DFT results

[DFT-HSE06] CeSnAsN in R-3m, rhombohedral: computed VBM–CBM gap = 0.64 eV
[DFT-HSE06] cadmium selenide in P6_3/m, hexagonal: computed VBM–CBM gap = 1.80 eV; vs measured: CdSe (phase not stated): band gap 1.74 eV (bulk, direct)